First-principles data

r2SCAN+rVV10 predicts that a rock salt magnesium selenide(100) slab has a surface energy γ of 0.53 J m-2. DFT (r2SCAN) gives Mg$_4$BaSi$_2$ (P4$_2$/mnm) an enthalpy of formation of -0.25 eV/atom. r2SCAN+rVV10 gives the (110) surface plane of rubidium hydrosulfide (RbSH) (I4/m) a surface energy γ of 0.26 J m-2. r2SCAN+rVV10 predicts that Sr2Cu2ZrSe5 (C2/m) has a mean atomic volume of 23.0 Å³ per atom.